DFT results

At the rev-vdW-DF2 level, PH3 adsorbed on bare Cu(111) (coverage 1.14 per nm², intact) shows a shortest interfacial P-Cu bond, adsorbate P to substrate Cu of 2.25 Å.